ordered Sn0.5Ge0.5O2 (space group #65) | HSE | calculated energy gap: 2.97 eV
Y2Pt2O7 (space group Fd-3m) | r²SCAN | density: 8.55 g cm⁻³ | formation energy ΔE_cp relative to the most competing phases: -120 meV/atom | cohesion energy: 5.84 eV atom⁻¹
Cu3Co3S8 (space group #166) | r²SCAN | magnetization M: 0.00 μB per atom
Gd5Ru2O12 (space group C2/m) | r²SCAN (remark: without scattering by spins) | phononic thermal conductivity κ_ph parallel to the crystallographic a axis at room temperature from the BTE at the r2SCAN level: 8.92 W/mK | lattice thermal cond. κ_latt ∥ b (T = 300 K, r2SCAN, Boltzmann eq.): 11.51 W/mK | phonon thermal conductivity along the c axis at room temperature from r2SCAN Boltzmann transport calculations: 8.10 W/mK | mean κ_lat at room temperature with no phonon–isotope scattering (r2SCAN phonon BTE): 9.68 W/mK | r2SCAN-BTE phonon thermal conductivity at room temperature, maximised over all directions: 11.51 W/mK